formula & symmetry & method & real permittivity ε′ at 633 nm & imaginary dielectric function ε$_2$(633 nm) \\
\hline
ZrHfCS & No. 186 & r2SCAN & -1.4 & 10 \\
AlRh$_2$Sc$_3$ & No. 123 & r2SCAN & -1.8 & 16 \\
Mg$_5$ScLa$_2$ & No. 139 & r2SCAN & -7.3 & 20 \\
Zn$_2$AgFe & No. 166 & r2SCAN & -10 & 18 \\
Zn$_2$IrRh$_3$ & No. 123 & r2SCAN & -13 & 30 \\
Nb12Sn3Bi & Pmmm & r2SCAN & 2.0 & 27 \\
AgTiB & No. 160 & r2SCAN & -8.1 & 14 \\
L21 InCu$_2$Nd & - & r2SCAN & 6.2 & 20 \\
SnInPd$_2$Ba & No. 129 & r2SCAN & -8.8 & 12 \\
MoTaZr & No. 74 & r2SCAN & 2.7 & 36 \\
Rh$_9$WV$_2$ & No. 123 & r2SCAN & -0.50 & 62 \\
CaY2Mg3 & P4/mmm & r2SCAN & -3.7 & 14 \\
BiAuPd$_6$ & No. 225 & r2SCAN & -8.4 & 21 \\
NdRhIn$_5$ & P4/mmm & r2SCAN & 0.52 & 26 \\
In$_5$RhY$_3$ & No. 189 & r2SCAN & 4.5 & 24 \\
Al$_2$Au$_2$PdNiTi$_2$ & No. 115 & r2SCAN & 5.5 & 13 \\